Compound & Space group & Functional & Result \\
\hline
Li$_4$Cu$_2$NiO$_5$ & #47 & DFT-r2SCAN & mass per unit volume 4.00 g/cm^3; E$_{coh}$ per atom 4.19 eV per atom \\
Cu4Rh5O10 & C2/m & DFT-r2SCAN & mass per unit volume 6.62 g/cm^3; energy above the lowest-energy combination of other phases 37 meV atom⁻¹; E$_{coh}$ per atom 4.54 eV per atom; Fermi-level density of states 0.27 per eV per atom \\